Calculated properties

r²SCAN+rVV10//rev-vdW-DF2 run on MoCl₅* + H* → MoCl₄* + HCl* over Mo(321) at an H precoverage of 10.8 per nm², in-plane cell area 1.11 nm² (remark: the same calculation in rev-vdW-DF2 missed its lab check on clean surfaces' barriers; the layer rearranges into a higher form than its reference, and a lower one may exist; it may split as it lands; only an estimate, as no saddle converged) finished: activation barrier from the separately adsorbed reactants = 1.88 eV
ωB97M-V/SMD//B3LYP-D4 with no outer waters run on aqueous-phase [MoO(NH₃)(OH)₃(H₂O)], distorted O_h, 2S+1 = 2 finished: HOMO energy = -8.792 eV, LUMO energy (may be a diffuse state) = 0.265 eV, continuum solvation energy = -157.4 kJ/mol, dipole moment = 12.50 D
ωB97M-V/SMD//B3LYP-D4 run on GeH(GeH₃)₂-GeH₃ + CH3COOOH reaction (aqueous Ge-Ge oxidation, cluster model of Ge), etchant conc. 1 M, single-step oxidation, 3 added explicit H₂O (remark: this method missed its lab check; B3LYP-D4 and ωB97M-V disagree, so the saddle may be misplaced; probably too high, as this functional overestimates saddles with a long O-O bond; ωB97M-V's barriers for Ge and SiGe are far above those from measured etch rates) finished: Gibbs energy barrier at 25 °C (largest rise from the reactants or any minimum reached first) = 148.7 kJ/mol, log10 of the Eyring rate per bond in s⁻¹ (25 °C, 1 mol/L of etchant) = -13.3, log10 of the second-order Eyring rate constant per bond in L mol⁻¹ s⁻¹ (25 °C, dilute limit) = -13.3
transition-state theory on r²SCAN+rVV10 run on H/Si(100)-(2×1) at one H per dimer atom, reaction Si-H* + Ru(PhEt)(Et-chd) → Si-Ru(PhEt)(Et-chd·H)* (Ru(PhEt)(Et-chd) = (1-ethyl-1,4-cyclohexadiene)(ethylbenzene)ruthenium), 1.18 nm² supercell, gas pressure 10 Pa (remark: this method missed its lab check on sticking probabilities; a lower path may exist; crowded by its periodic images; with estimated vibrations) finished: log10 of the prefactor of the reaction from the adsorbed state in s⁻¹ (250 °C) = 10.5, log10 of the rate constant of the reaction from the adsorbed state in s⁻¹ (250 °C) = -3.2
r²SCAN-D4//ωB97X-D3(BJ) run on gas-phase dissociative attachment (e + Ru(CO)₃(PH₃) → CO + Ru(CO)₂(PH₃)⁻) (remark: not checked against measurements) finished: thermochemical threshold energy at 0 K = 0.57 eV
scalar-relativistic r²SCAN run on isolated Fe⁰–Br⁰ atom pair, lowest state found, a positive value means Br is the positive end of the dipole finished: dipole moment (2 Å apart) = -3.29 D
PW6B95-D3(BJ)//ωB97X-D3(BJ) run on gas-phase reaction HCl + cyclo[CH2SiH2CH2SiH2] → CH3SiH2CH2SiH2Cl, second reactant: a molecular model of a carbosilane ring of two Si; surface modeled: a low-k organosilicate (remark: not checked against measurements) finished: activation enthalpy at 298 K (from separated reactants, singlet path) = 104.5 kJ/mol
ωB97M-V/SMD//B3LYP-D4 run on Ga–Sb bond cleavage in GaCl₂(H₂O)-SbH₂ (a cluster model of GaSb) by HCl in aqueous solution, microsolvated by 3 additional H2O, c(preassociated etchant) = 1 mol/L, entering ligand first adds to the metal center (remark: this method missed its lab check; includes the metal's uptake of water; the metal may hold too few waters) finished: Gibbs energy of the reactant complex relative to the separated reactants (25 °C) = 8.1 kJ/mol, Gibbs energy of the first transition state relative to the separated reactants (Ga-Cl forms and Ga-O breaks, 25 °C) = 37.1 kJ/mol, Gibbs energy of the first intermediate relative to the separated reactants (with the bond whole and a new group other than water on the metal, 25 °C) = -12.1 kJ/mol, Gibbs energy of the second transition state relative to the separated reactants (H transfer, 25 °C) = 58.3 kJ/mol, Gibbs energy of the second intermediate relative to the separated reactants (with the bond whole and a new group other than water on the metal, 25 °C) = 26.0 kJ/mol, Gibbs energy of the third transition state relative to the separated reactants (Ga-Sb breaks, 25 °C) = 41.8 kJ/mol
DFT (r2SCAN) run on monoclinic Ga₂O₃, defect pair of Ga-site Mg and an O-site vacancy, charge +1, on the O site with 4 Ga at 1.87 to 2.08 Å and the Ga site with 6 O at 1.94 to 2.08 Å, atom: Mg with 5 O at 1.91 to 2.11 Å, part of the defect finished: Bader charge of Mg (ground state) = 1.68 e
r²SCAN+rVV10 run on SiCO glass without hydrogen (carbon content 9 at.%, represented by Si₄₂C₁₀O₆₄), one Ne atom, at the bottleneck of one simulation cell, within a ring of 7 Si and 7 O, centered 2.28 Å from the nearest atom of the unperturbed glass, shortest contact Ne···O 2.43 Å (remark: not checked against measurements; the glass is a bond-switching model) finished: barrier to permeation (highest point of the easiest path through the glass, relative to the free gas) = 0.19 eV, barrier to diffusion (highest point of the easiest path through the glass, relative to the lowest site) = 0.33 eV, zero-point correction to the barrier to permeation = 0.02 eV
rev-vdW-DF2 run on CH₃NCCH₂* on the Si-terminated RhSi(011) surface (MnP structure type, axes b < a < c) finished: zero-point energy change on adsorption = 0.09 eV, net Bader charge on the adsorbate = -1.04 e, work function change on adsorption (one adsorbate per 1.58 nm²) = -0.55 eV, highest harmonic wavenumber of the adsorbate = 3037 cm-1
HSE06 on r²SCAN geometries run on In-Ga-Zn oxide (amorphous, 1:4:1 metal atomic ratio), H atom (neighbours Zn at 1.77 Å (which has 5 O); nearest O at 2.33 and 2.33 Å; H at 2.25 Å) with the most spin in its sphere at an O vacancy holding two H (charge +1; as two H on metals; the missing O was bonded to 3 Ga and 1 Zn; nearest metals Ga at 1.8 Å, Ga at 2.0 Å, Ga at 2.4 Å, Zn at 2.5 Å and Ga at 3.5 Å) (remark: a learned potential made the glass; the structure isn't a minimum in HSE06; this form is never the stable one in HSE06) finished: isotropic ¹H hyperfine coupling = 1109 MHz, principal ¹H hyperfine value (smallest in size) = 1105 MHz, principal ¹H hyperfine value (middle in size) = 1110 MHz, principal ¹H hyperfine value (largest in size) = 1111 MHz